First-principles data

reaction RuCp2* → Ru(Cp)* + (Cp)* on Ru(0001) precovered with 5.0 O per nm², slab area 1.59 × 10⁻¹⁴ cm² per cell by RPBE//rev-vdW-DF2 (remark: DFT didn't follow the whole path; the clean surface's value is doubtful) -> energy of the transition state less that on the clean surface, both relative to the gas 0.46 eV
gas-phase oxidative addition of SiH4 to Ir(Me-amd)(CO) to give IrH(Me-amd)(SiH3)(CO), Me-amd: N,N'-dimethylacetamidinate by PBE0-D3(BJ)//ωB97X-D3(BJ) (remark: the same calculation in ωB97M-V missed its lab check on transition metals' reaction enthalpies) -> reaction enthalpy at 298 K -241.4 kJ/mol